First-principles data

Within PBE0-D3(BJ)//ωB97X-D3(BJ), the gas-phase dissociative electron attachment e⁻ + RhCp(CNMe) → Rh(CNMe)⁻ + Cp (CNMe: methyl isocyanide) (remark: not checked against measurements; a ground state's spin is unsure) is found to have a thermochemical threshold energy at 0 K of 2.21 eV.

The reaction HfI4 → HfI3* + I* at a full inhibitor layer of butylphosphonic acid (bound by BuPO3H2 → PC4H10O3* + ½ H2; 5.7 per nm²) on bare Ru(0001) (1.57 nm² cell) was studied in r2SCAN+rVV10 (remark: not checked against measurements; from a constrained structure, not a true saddle; the inhibitors move aside, over an unknown barrier; the reference layer relaxed to a lower form), where its transition-state energy (relative to the separated reactants) equals 5.85 eV, its activation barrier (from the adsorbed state) equals 6.37 eV and its shift of the transition-state energy by the inhibitor (inhibited less uninhibited surface, each at its best site) equals 11.42 eV.

the gas-phase reaction V(NEt2)4 + H2O → V(NEt2)3(OH) + HNEt2 was studied in PBE0-D3(BJ) (remark: not checked against measurements; the barrier from the reactants' complex may be much higher), where its activation enthalpy at 298 K (one step, from separated reactants) equals 27.6 kJ/mol and its activation entropy at 298 K and 1 bar (one step, from separated reactants) equals -179 J/(mol K).

Within r2SCAN+rVV10, Si(110), with one H on each top Si atom, after adsorbing 0.8 HCl per nm² (1.25 nm² cell) (remark: a rebuilt layer, which a real surface needn't reach) is found to have a mean Bader charge (added H bonded to 1 Si) of -0.68 e and a mean H-Si bond length (added H bonded to 1 Si) of 1.490 Å.